tetragonal GaGeMg (P4/nmm, #129)
functional: r2SCAN
solar absorptance α_s (flat surface): 31 %
plasmonic figure of merit −ε′/ε″ at 800 nm: 0.32
power reflection coefficient at 800 nm: 67 %
daylight transmittance at a film thickness of 10 nm: 14 %
difference in %R between polarizations (λ = 800 nm): 19 points

BaBi7Te2 (R-3m)
functional: r²SCAN+rVV10
solar absorptance α_s (flat surface): 15 %
plasmonic figure of merit −ε′/ε″ at 532 nm: 7.36
power reflection coefficient at 532 nm: 95 %
daylight transmittance at a film thickness of 10 nm: 24 %
difference in %R between polarizations (λ = 532 nm): 2 points

tetragonal Bi4Hg3PbRb2 (P4mm, #99)
functional: r2SCAN
solar absorptance α_s (flat surface): 48 %
plasmonic figure of merit −ε′/ε″ at 633 nm: 0.00
power reflection coefficient at 633 nm: 44 %
daylight transmittance at a film thickness of 10 nm: 37 %
difference in %R between polarizations (λ = 633 nm): 3 points
ratio of the second-largest to the largest principal plasma energy: 1

cubic BaSn (Pm-3m, #221)
functional: r2SCAN
solar absorptance α_s (flat surface): 37 %
plasmonic figure of merit −ε′/ε″ at 532 nm: 0.42
power reflection coefficient at 532 nm: 46 %
daylight transmittance at a film thickness of 10 nm: 51 %
difference in %R between polarizations (λ = 532 nm): 0 points